hexagonal cobalt [No. 194], free-standing (0001) slab, 0.79 nm thick,, 4 atomic planes, ordered array of 9.6 F adatoms per nm² on the upper surface, at 300 K, current flow in the [1-100] direction / r2SCAN on rescaled PBEsol geometries (remark: not checked against measurements; a lower magnetic state may have been missed) / ballistic conductance per width: 9.21 G₀/nm / ballistic conductance per cross-sectional area: 0.893 ×10¹⁵ S/m² / ratio to the bulk's ballistic conductance per area: 0.868 / ratio to the bulk's conductivity (at the same constant relaxation time): 0.927 / share of the ballistic conductance in the majority spin channel: 52 % / ratio to the clean film's ballistic conductance (along the same crystal direction): 0.891
gaseous RhCp(CO)(NCMe), name: (acetonitrile)(carbonyl)(cyclopentadienyl)rhodium / ωB97M-V//ωB97X-D3(BJ) (remark: not checked against measurements; the ion may have a lower form) / adiabatic electron affinity (the anion is rearranged): 0.54 eV
GaMe3 adsorbed on bare amorphous HfO2, non-dissociative adsorption, θ = 0.84 nm⁻² / r2SCAN+rVV10 (remark: not checked against measurements; one small patch, and a learned potential made the glass) / adsorption energy (negative if bound): -1.82 eV
amorphous ternary oxide containing indium and zinc in a mole ratio of 1 to 5, O atom (bonded to 4 Zn; 3.09 Å from the defect) at interstitial H (charge -1; as a hydroxyl; nearest metals Zn at 2.4 Å, Zn at 2.6 Å, Zn at 2.7 Å, Zn at 2.9 Å and Zn at 3.0 Å) / r2SCAN (remark: not checked against measurements; a learned potential made the glass; it may ionize in a larger cell; metals trap two of the electrons, and in HSE06 such forms are almost never as stable as charge +1; without the cell's charged background, about 0.2 eV higher per unit of positive charge; with the core hole its sign may differ) / initial-state O 1s binding-energy shift (relative to its element's mean in the defect-free film): 0.03 eV / initial-state O 1s binding-energy shift (relative to the same atom without the defect): 0.28 eV